W substituted for Si at the (211) twin boundary of C11b-type WSi2, Γ = 1/0.85 nm⁻² (antisite atoms) / r2SCAN meta-GGA (remark: not checked against measurements) / impurity segregation energy at the most favourable site with respect to a substitutional lattice site in bulk WSi2 (negative = exothermic): -3.40 eV